DFT results

[r2SCAN] orthorhombic TiCaN2(001) slab [Pmmn]: surface energy σ = 1.07 J m⁻²
[r2SCAN] tetragonal MoGeSi [P4/nmm]: heat of formation = -0.27 eV/atom